DFT results

rhombohedral ScNbZn17 in R3m by DFT-r2SCAN -> field gradient Vzz (Sc) 0.75 ×10²¹ V/m², field gradient's asymmetry (Sc) 0.00, quadrupole coupling size (Sc) 3.97 MHz, highest NQR line (Sc) 0.850 MHz, field gradient Vzz (Nb) 1.54 ×10²¹ V/m², field gradient's asymmetry (Nb) 0.00
rhombohedral KCeON in R3m by DFT-r2SCAN -> field gradient Vzz (K) -2.95 ×10²¹ V/m², field gradient's asymmetry (K) 0.00, quadrupole coupling size (K) 4.31 MHz, highest NQR line (K) 2.15 MHz, field gradient Vzz (Ce) 27.2 ×10²¹ V/m², field gradient's asymmetry (Ce) 0.00
monoclinic CrMn5Ru2 in C2 by DFT-r2SCAN -> field gradient Vzz (Cr) 1.73 ×10²¹ V/m², field gradient's asymmetry (Cr) 0.37, quadrupole coupling size (Cr) 6.27 MHz, highest NQR line (Cr) 3.21 MHz, field gradient Vzz (Ru) -2.49 ×10²¹ V/m², field gradient's asymmetry (Ru) 0.91
Cs2MnInCl6 in R-3m by r2SCAN+U+rVV10 -> field gradient Vzz (Mn) 2.30 ×10²¹ V/m², field gradient's asymmetry (Mn) 0.00, quadrupole coupling size (Mn) 18.4 MHz, highest NQR line (Mn) 5.51 MHz